Crystal & Case & Method & Remark & Activation energy E$_{a}$ measured from the adsorbed state [eV] & Saddle-point energy relative to the reactant asymptote [eV] & E$_{a}$,rev (from adsorbed products) [eV] & Overall energy barrier including desorption (largest rise from any state to a subsequent one) [eV] \\
\hline
α-cristobalite SiO2(101) with 4.9 single silanols per nm² & reaction O-H* + [Cu(iPr-amd)]2 → O-Cu2(iPr-amd)* + HiPr-amd (first ligand exchange; iPr-amd = N,N'-diisopropylacetamidinato), 1.63 nm² cell & RPBE//r2SCAN+rVV10 & r2SCAN+rVV10 missed its lab check on barriers & 0.76 & 1.22 & 0.14 & 1.22 \\